Computed values

* Th4AuAs3 [Pm-3m]: r2SCAN+rVV10 atomic volume 27 Å^3/atom
* CrCoNiCuH4 [I-4m2]: DFT-r2SCAN atomic volume 7 Å^3/atom
* LaGa₃O₃ [P-3]: DFT-r2SCAN atomic volume 17 Å^3/atom
* Sr5As2S2 [Pmc21]: DFT-r2SCAN atomic volume 30 Å^3/atom
* SiTeO5 [Pnma]: r2SCAN+rVV10 atomic volume 11 Å^3/atom
* MgB₁₃H₁₁ [C2/m]: DFT-r2SCAN atomic volume 12 Å^3/atom
* HfZrCo₄Si₂ [P-1]: DFT-r2SCAN atomic volume 14 Å^3/atom
* MgSi₅ [Pbcm]: DFT-r2SCAN atomic volume 21 Å^3/atom
* BaAu₃GaS₄ [Pnna]: DFT-r2SCAN atomic volume 27 Å^3/atom
* chalcopyrite MgGeAs₂: r2SCAN+rVV10 atomic volume 24 Å^3/atom
* Ga₃Nb₃Sb₅O₁₇ [P-1], nonmagnetic calculation: r2SCAN+rVV10 atomic volume 13 Å^3/atom
* HfNbFeC [I4mm]: DFT-r2SCAN atomic volume 14 Å^3/atom